Na2ZnMnF7 [Imma] was studied in PBE+U, where its E_f equals -2.8 eV per atom.
Within r²SCAN, a free-standing 2D crystal of BiSbSe2Te (biaxially strained in plane by +1%) is found to have an electron affinity (EA) of 4.9 eV.
Within LDA, WO3 [P-421m] (+2% biaxial strain in the (001) plane) is found to have an effective mass of electrons of 0.46 m_0. Experimentally, unstrained WO3 (P21/c) has an electron mass of 0.9 m_e (298 K, approximate value).
Within GGA-PBE, Sr2HfTiO6 [I4/m] (remark: doubtful: it includes the strain energy of another functional's geometry) is found to have an E_f of -3.2 eV per atom.